r2SCAN+rVV10 run on HfCp2Cl2 adsorbed on amorphous SiO2 with 2.1 OSiMe3 and 2.1 OH per nm², coverage 0.69 per nm², intact (remark: one small patch, and a learned potential made the glass; the surface is metastable, as it has a lower form) finished: shortest O-H···Cl hydrogen bond length, from surface H to acceptor Cl = 2.23 angstrom, largest change in Hf-Cl bond length on adsorption = 0.054 angstrom, largest change in Hf-C bond length on adsorption = -0.041 angstrom, largest-magnitude change in C-C bond length on adsorption (signed) = 0.013 angstrom
r2SCAN+rVV10 run on HI on amorphous Al2O3 with 7.2 OH/nm², 0.90 intact molecules per nm² (remark: one small patch, and a learned potential made the glass; the surface is metastable, as it has a lower form; at best metastable, as a reacted form is lower in r2SCAN+rVV10) finished: shortest H-bond distance r(H···O), adsorbate I-H donor = 1.77 angstrom, largest change in I-H bond length on adsorption = 0.052 angstrom
r2SCAN+rVV10 run on Si(nPr)(OMe)3 adsorbed on amorphous Si3N4 with 4.3 NH2 and 4.3 NH per nm², 0.43 intact molecules per nm² (remark: one small patch, and a learned potential made the glass; the surface is metastable, as it has a lower form) finished: shortest N-H···O hydrogen bond length, from surface H to acceptor O = 2.03 angstrom, largest change in Si-O bond length on adsorption = 0.022 angstrom